With PET-MAD corrected by r2SCAN, by classical dynamics, we obtain for Cu3KS2 (#12) (element: Cu, temperature: 600, vacancies: 0) (remark: the mean slope of a curved Arrhenius plot) an activation energy of Cu's diffusion in the perfect crystal, in dynamics under a potential corrected by DFT of 0.82 eV.

With PET-MAD corrected by r2SCAN, by classical dynamics, we obtain for CuKLa2Te4 (#10) (element: Cu, temperature: 600, vacancies: 0) an activation energy of Cu's diffusion in the perfect crystal, in dynamics under a potential corrected by DFT of 0.41 eV.